DFT results

formula  space group  case  method  remark  result
ordered Hf₀.₇₅Ti₀.₂₅Se₂  Pmm2  -  r2SCAN+D3(BJ)  doubtful: it relaxed to a cell whose proportions differ from the given one's by over 8%  computed VBM–CBM gap 0.54 eV
B2 CoSi  -  -  r2SCAN  -  electronic density of states near the Fermi level (within about 0.2 eV) 0.335 states/eV per atom; Fermi-surface average of vF 3.455 10⁵ m/s; spin polarization P close to the Fermi level -45.15 %; largest single-site spin moment (m_max) 0.952 μ_B
HfZr3Nb2N6  P3m1  +1% biaxial strain in the (0001) plane  PET-OMat-S (machine-learned potential)  -  V/N 11.8 Å^3/atom
AgAuO  P4/mmm  -  PBE  -  computed VBM–CBM gap 0.00 eV
LiPdGaH₆ (lithium palladium gallium hydride)  P-31c  -  PET-MAD-S 1.6 (machine-learned potential)  -  lowest zone-center optical phonon frequency (negative if imaginary) -82.73 cm^-1
ordered In₀.₅Ga₀.₅Sb  P3m1  +2% uniaxial strain along [11-20]  PBEsol  -  energy relative to the unstrained structure 2.418 meV/atom; uniaxial tensile stress (negative in compression) 1.232 GPa
Ta₂MoN₃ (tantalum molybdenum nitride)  P-6  -  MACE-MPA-0 (machine-learned potential)  -  Hill-averaged shear modulus GH 68.50 GPa; Hill-averaged Young's modulus 190.6 GPa; C11 380.2 GPa; C12 297.7 GPa; C13 205.5 GPa; C33 447.3 GPa
SiO2  P6222  -  LDA  doubtful  hole effective mass (harmonic mean over directions) 2.347 mₑ